transition-state theory on HSE06-D3(BJ)//r²SCAN+rVV10 with a CCSD(T) cluster correction gives the reaction CH3* + H* → CH4(g) (recombinative desorption) at neighbouring atoms of two dimers in one row (Ge-CH3 and Ge-H) on otherwise hydrogen-terminated Si(001) 2x1 surface (in-plane supercell area 2.36 nm²) (remark: r2SCAN+rVV10 missed its lab check on barriers; a state with two lone dangling bonds may have a lower, spin-polarized form) a log₁₀ of the first-order rate constant for crossing the barrier from the start of the path, in s⁻¹, at 400 °C of -7.7, a log₁₀ of the first-order rate constant for crossing the barrier from the start of the path, in s⁻¹, at 600 °C of -2.9, a log₁₀ of the first-order rate constant for crossing the barrier from the start of the path, in s⁻¹, at 800 °C of 0.1 and a log₁₀ of the first-order rate constant for crossing the barrier from the start of the path, in s⁻¹, at 1000 °C of 2.2.
rev-vdW-DF2 predicts that the reaction SiF* + H* → HF* + Si* on Si/Ti-terminated Ti5Si3(0001) (remark: not checked against measurements; the program warned about an electronic state) has an energy of reaction with all species adsorbed separately of 2.15 eV.
transition-state theory on ωB97M-V//PBE0-D3(BJ) gives the gas-phase reaction WO2HF → WO2 + HF (remark: not checked against measurements; the saddle lies below the separated products; spin-contaminated; the program warned about an electronic state) a log10(k∞/s⁻¹) at 200 °C of -24.2, a log10(k∞/s⁻¹) at 300 °C of -17.1 and a log10(k∞/s⁻¹) at 400 °C of -12.0.
r²SCAN+rVV10//rev-vdW-DF2 gives Ta(NH₃)Cl₃* decomposition to TaCl₃* and NH₃* over the N-terminated (101̄1) facet of epsilon-TaN (remark: the same calculation in rev-vdW-DF2 missed its lab check) a forward barrier E_a,fwd, referenced to the adsorbed reactant of 0.97 eV.
HSE06 ΔSCF on r²SCAN+rVV10 geometries predicts that a C atom (in C3H9Si; bonded to 3 H and Si; one of 3 alike) of reacted SiHMe3 (split into C3H9FSi (with F from the slab, with no bond to the surface) and H (on Si)) on Si(100)-(2×1), with one F on each dimer atom (coverage 0.85 per nm²) (remark: its lab check passed, but had no case like this; other products may be lower) has a C 1s binding energy (referenced to the vacuum level of the adsorbate-free surface, calibrated to one measured line) of 290.07 eV.
rev-vdW-DF2//r²SCAN+rVV10 predicts that the vacancy left by removing a top Ga atom (originally bonded to 5 F) and 3 F on GaF₃(011̄2) at its fivefold site (2.01 nm² slab cell) (remark: not checked against measurements) has a change in energy once the other metal atoms can change sites of -0.34 eV.
RPBE + transition-state theory with r²SCAN vibrations gives a zirconium vacancy in Al₃Zr₄ (P6/mmm, no. 191) (remark: the same calculation in r2SCAN missed its lab check on diffusion in compounds) a base-10 logarithm of the c-axis defect diffusivity in cm²/s at 300 °C of -4.9.
LAK on r²SCAN geometries gives a Zn atom (bonded to 4 O; 3.05 Å from the defect) at interstitial H (charge +1; as a hydroxyl; nearest metals Zn at 2.5 Å, In at 2.5 Å, Ga at 2.6 Å, Zn at 2.7 Å and Zn at 3.0 Å) in amorphous 5:1:6 indium-gallium-zinc oxide (remark: such values missed their lab check; a learned potential made the glass; includes a lasting rearrangement of the glass) a QCC C_Q for Zn-67 of 14.9 MHz.
RPBE//r²SCAN+rVV10 predicts that the etch step (*Ge)GeF3 + HF(g) → *GeH + GeF4(g) (HF breaking the last Ge-Ge back bond; once the site has reacted with 2 HF) on H/Ge(100)-(2×1) with H-Ge-Ge-H dimers (A_cell = 1.28 nm²) (remark: r2SCAN+rVV10 missed its lab check on barriers; a lower path may exist) has an activation energy E_a with respect to the adsorbed reactant state of 2.20 eV and an E_TS (relative to separated reactants) of 2.08 eV.
ωB97X-D3(BJ) predicts that gaseous VO(OiPr)3⁺ (doublet, cation of: triisopropoxooxovanadium) has a lowest Hirshfeld spin population on one isopropoxo ligand of 0.00 and a highest Hirshfeld spin population on one isopropoxo ligand of 0.95.
r²SCAN+rVV10//rev-vdW-DF2 predicts that the Si₂H₆(a) + Cl(a) → SiH₃SiH₂(a) + HCl(a) step on the Si termination of TiSi(210) (axis lengths b < c < a) (remark: the same calculation in rev-vdW-DF2 missed its lab check; an adsorbate has partly split; the barrier may be too low, as DFT didn't follow the whole path; the barrier may be far too high, as the path may not begin at the reactant's lowest pose) has an energy barrier measured from the isolated adsorbed reactants of 2.25 eV.
DFT (r2SCAN) predicts that an In atom (bonded to 6 O; to 5 O without the defect; 2.61 Å from the defect) at interstitial H (charge +1; as a hydroxyl; nearest metals In at 2.5 Å, Zn at 2.6 Å, In at 2.6 Å, Zn at 2.7 Å and Ga at 2.9 Å) in low-density amorphous InGaZnO₄ (5.53 g/cm³) (remark: such values missed their lab check, which had only other elements; a learned potential made the glass; includes a lasting rearrangement of the glass) has a ¹¹⁵In nuclear quadrupole coupling constant (C_Q) of 187 MHz and a quadrupolar asymmetry of 0.42.
r²SCAN+rVV10 gives the reaction MoO2Cl2 → MoO2Cl* + Cl* (dissociative adsorption) on pristine InAs(110) surface (in-plane supercell area 1.57 nm²) a Mo-As bond length of the newly formed bond in the product of 2.45 Å and a Cl-In bond length of the newly formed bond in the product of 2.38 Å.
r²SCAN+rVV10 gives the reaction O-H* + MoCl5 → O-MoCl4* + HCl at a full inhibitor layer of (dimethylamino)trimethylsilane (bound by SiMe3(NMe2) + H* → SiC3H9* + C2H7N; 3.9 per nm²), less one molecule per cell, on non-crystalline Ta₂O₅ with 4.7 surface OH groups per square nanometer (in-plane cell area 1.27 nm²) (remark: not checked against measurements; from a constrained structure, not a true saddle; one patch of a glass that a learned potential made; the slab has a lower form; the true top may be higher) an apparent activation energy relative to the separated reactants of 0.74 eV, a reaction barrier from the adsorbed state of 1.26 eV and a change in transition-state energy due to the inhibitor (inhibited − uninhibited, most favorable site on each) of 2.88 eV.
CCSD(T)//PBE0-D3(BJ) gives the gas-phase reaction Zn(NHMe)2 → ZnH(NHMe) + HN=CH2 (remark: not checked against measurements) a ΔH_298K for the reaction of 111.9 kJ/mol.
DFT (PBEsol) gives perovskite GdScO3 ((001) film at 0% biaxial strain, space group Pnma, pseudocubic axes a ≤ b) (remark: the same calculation in r2SCAN+rVV10 missed its lab check; functionals give different space groups; r2SCAN+rVV10 missed a lab check of how strain shifts anatase's soft mode) a soft phonon frequency for polarization along a of 168 cm^-1, a b-axis soft-mode frequency of 127 cm^-1, a soft-mode frequency along the c axis of 168 cm^-1, a ratio of the soft-mode dielectric strength to the ionic permittivity along a of 0.27, a soft-mode fraction of the ionic dielectric constant along b of 0.61 and a relative contribution of the soft mode to the lattice dielectric constant along c of 0.28.
transition-state theory on rev-vdW-DF2//r²SCAN+rVV10 predicts that 1-hexene adsorbed on amorphous Si3N4 with 4.3 NH2 and 4.3 NH per nm² (1.16 nm² cell) (remark: not checked against measurements; one patch of a glass that a learned potential made; the slab has a lower form) has an Arrhenius parameter E_a of molecular desorption at 250 °C of 0.50 eV, a log10 k_des (k_des in s⁻¹) for desorption of the intact molecule at 150 °C of 10.8, a log10 k_des (k_des in s⁻¹) for desorption of the intact molecule at 250 °C of 12.0 and a log10 k_des (k_des in s⁻¹) for desorption of the intact molecule at 350 °C of 12.7.
r²SCAN+rVV10 predicts that one Ca atom on free-standing graphene with a divacancy (where it lands) (remark: this method missed its lab check) has a magnitude of z relative to the sheet midplane of 1.71 Å.
PBEsol on rescaled r²SCAN geometries predicts that a freestanding (110) thin film (t = 0.76 nm) of Cu (Fm3̄m, no. 225) (6-atomic-layer slab, ordered O adsorption on the top side at a coverage of 5.5 × 10¹⁴ atoms/cm²) (remark: this method missed its lab check on elements' work functions) has an average work function of the top and bottom surfaces of 5.04 eV.
optB88-vdW//rev-vdW-DF2 gives RuCl(CO)₂ on the Al-terminated (100) surface of RuAl (remark: the same calculation in rev-vdW-DF2 missed its lab check) a ΔE_f (vs. Ru(s), CH₄(g), H₂O(g), HCl(g), H₂(g)) of 0.51 eV.
DFT (LDA) predicts that rutile TiO2 with 2 Al for Ti and 1 O vacancy in 8 formula units (lowest arrangement found, (100) film at -1% biaxial strain, space group P1, the ideal rutile cell's axes) (remark: not checked against measurements; undoped rutile TiO2 comes out much too soft; includes local shifts around the defects) has an average polar shift of Ti in the a direction of 0.031 Å, an avg. Ti polar shift ∥ b of 0.029 Å, an average polar shift of Ti in the c direction of 0.037 Å and a polarization estimated from nominal ionic charges of 10.6 μC cm⁻².
r²SCAN+rVV10 predicts that XeF2 adsorbed on TiN(111), with a full layer of NH in the places of the next N (coverage 1.08 per nm², reacted: split into Xe (unbound) and 2 × F (on Ti), 2 Xe-F bonds opened) (remark: an idealized termination) has a shortest F-Ti bond length between adsorbate and surface of 1.84 Å.
ωB97M-V//ωB97X-D3(BJ) gives the gas-phase dissociative electron attachment e⁻ + Zn(OH)2 → Zn(OH)⁻ + OH (remark: not checked against measurements) a thermochemical threshold at 0 K of 2.63 eV.
r²SCAN+rVV10 gives pentakis(dimethylamido)tantalum adsorbed on a full inhibitor layer of acetylacetone (enol) (bound by Hacac → C5H7O2* + ½ H2; 2.7 per nm²), less one molecule per cell, on bare W(110) (1.48 nm² cell) (remark: not checked against measurements) a ΔE_ads for the molecularly adsorbed state (negative = stable) of -1.11 eV.
PBE0-D3(BJ) gives the gas-phase reaction Ta(OMe)5 + H2 → TaH(OMe)4 + MeOH (remark: not checked against measurements) a ΔH_298K for the reaction of 110.7 kJ/mol and a molar reaction entropy Δ_rS_m at 298 K and 1 bar of 45 J/(mol K).
rev-vdW-DF2//r²SCAN+rVV10 predicts that the reaction Cl* + H* → HCl(g) (recombinative desorption) at the two atoms of one dimer (Si-Cl and Si-H) on otherwise uncovered Si(001)-2×1 surface, one P atom buried just below the reacting site (in-plane supercell area 2.36 nm²) (remark: r2SCAN+rVV10 missed its lab check on barriers; no saddle was found) has a ΔE‡ of 2.66 eV.
scalar-relativistic MP2 gives an isolated O⁰–Pt⁰ atom pair (zero of energy at infinitely separated atoms, lowest electronic state obtained) (remark: not checked against measurements) an interatomic potential at 0.2 Å of 9725.7 eV, an interatomic potential at 0.25 Å of 6004.8 eV, an interatomic potential at 0.3 Å of 3889.5 eV, an interatomic potential at 0.35 Å of 2596.9 eV, an interatomic potential at 0.4 Å of 1799.5 eV and an interatomic potential at 0.45 Å of 1286.4 eV.
hybrid DFT (HSE06) gives chlorine at the carbon position adjacent to a silicon vacancy in 4H-SiC (4H polytype, charge 0, spin 1/2, on the hexagonal site of C and the quasi-cubic site of Si, about C1 symmetry, nucleus: Si with 4 C at 1.84 to 1.90 Å, 1.84 Å from the atom with the most spin, the higher in isotropic coupling's size of 2 such) (remark: the isotropic part lacks core polarization) an isotropic hyperfine constant a(²⁹Si) of 29.6 MHz and an anisotropic HF interaction constant b for ²⁹Si (defined by A∥ = a + 2b) of 0.51 MHz.
rev-vdW-DF2//r²SCAN+rVV10 predicts that the reaction MoO2Cl* + H2 → (MoO2Cl·H2)* (with its H-H bond parted) on amorphous WO3 with 4.1 OH per nm² (a model of tungsten's native oxide), carrying the product of O-H* + MoO2Cl2 → O-MoO2Cl* + HCl (in-plane cell area 1.46 nm²) (remark: not checked against measurements; one patch of a glass that a learned potential made; the path was followed in a higher electronic state; the precursor's own reaction is doubtful) has a ΔE, separated reactants → adsorbed products of 0.06 eV.
LAK on r²SCAN geometries predicts that Ia-3 In₂O₃ containing 1.9×10²¹ Ti atoms/cm³ in place of 6.25% of the In atoms (neutral dopant in a periodic supercell, site coordinated by 6 O, undoped r2SCAN lattice parameters, site symmetry 2, without SOC) (remark: not checked against measurements; another form is close in energy, and other methods may prefer it; one dopant per cell can't show mixed charge states) has a number of free electrons donated by each dopant atom of 1.
hybrid DFT (HSE06) predicts that gold at the silicon position in low quartz (SiO₂) (charge +1, spin 1, about C1 symmetry, nucleus: O with 1 Si at 1.67 Å and 1 Au at 1.89 Å, 1.89 Å from the atom with the most spin, mean of 2 alike) has a smallest-magnitude principal value of the ¹⁷O hyperfine tensor of 22.0 MHz, a ¹⁷O principal hyperfine coupling constant (middle by magnitude) of 26.2 MHz, a largest-magnitude principal value of the ¹⁷O hyperfine tensor of -66.3 MHz and a core correction A_1c to the ¹⁷O Fermi-contact hyperfine coupling of 25.0 MHz.
ωB97M-V//ωB97X-D3(BJ) predicts that the NCO⁻ + Si(NCO) fragmentation channel of gas-phase Si(NCO)₂⁻ (remark: not checked against measurements) has a ΔE of dissociation at 0 K of 2.41 eV.